InGa2AsSb2 [P3m1, trigonal], point defect Ge_{Ga} (site 2 of 4), substituted fraction x = 1/12 | MS1 (remark: doubtful: it includes the strain energy of another functional's geometry) | substitution energy 0.9 eV